We ran SOGGA on AuCu₂Sn (Amm2, No. 38) and found that its energy of formation is -0.05 eV per atom.